DFT results

Crystal & Symmetry & Case & Method & Density of states within about 0.4 eV of the Fermi level [states/eV per atom] \\
\hline
Sn2GeSi11 & P1 & In substituting for Sn (next to 2 Si and 2 Sn), 1 in 4 & DFT-HSE06 & 0.034 \\